PBEsol on HSE06 geometries gives the Sn_Hf–Oᵢ center in baddeleyite-type HfO₂ (+1 charge state, S = 1/2, symmetry close to C1) a N↑ − N↓ summed over all Hf atoms of -0.01 electrons, a N↑ − N↓ summed over all O atoms of 1.01 electrons and a N↑ − N↓ summed over all Sn atoms of 0.01 electrons.